{"compound": "Ni3CuN", "space_group": "Pm-3m, no. 221", "method": "r2SCAN meta-GGA", "minimum optical phonon frequency ω_min at the Γ point (imaginary modes negative) [cm⁻¹]": 163.5}
{"compound": "V3Ta5", "space_group": "P4/mmm, no. 123", "method": "HSE06 hybrid DFT", "minimum optical phonon frequency ω_min at the Γ point (imaginary modes negative) [cm⁻¹]": 14.67}
{"compound": "ordered In0.8Ga0.2P0.6Sb0.4", "space_group": "R3m, no. 160", "system": "(11-20) in-plane biaxial strain of -0.8%", "method": "r2SCAN meta-GGA", "minimum optical phonon frequency ω_min at the Γ point (imaginary modes negative) [cm⁻¹]": 28.62}
{"compound": "BaCaAuBi", "space_group": "F-43m, no. 216", "method": "PET-OMAD-S (machine-learned potential)", "minimum optical phonon frequency ω_min at the Γ point (imaginary modes negative) [cm⁻¹]": 35.16}
{"compound": "Ga4Al3PAs6", "space_group": "R3m, no. 160", "system": "uniaxially strained by +1.5% along [0001]", "method": "r2SCAN meta-GGA", "minimum optical phonon frequency ω_min at the Γ point (imaginary modes negative) [cm⁻¹]": 38.78}
{"compound": "PbMgSnS3", "space_group": "Imm2, no. 44", "method": "AM05", "minimum optical phonon frequency ω_min at the Γ point (imaginary modes negative) [cm⁻¹]": -38.72}
{"compound": "AuCuIn4", "space_group": "P4/mmm, no. 123", "system": "(110) in-plane biaxial strain of +0.5%", "method": "r2SCAN meta-GGA", "minimum optical phonon frequency ω_min at the Γ point (imaginary modes negative) [cm⁻¹]": 66.18}
{"compound": "YPdZn", "space_group": "Cmcm, no. 63", "method": "DFT (PBEsol)", "minimum optical phonon frequency ω_min at the Γ point (imaginary modes negative) [cm⁻¹]": 88.86, "EPC constant λ": 0.323, "mean free path of electrons at room temperature [nm]": 7.931}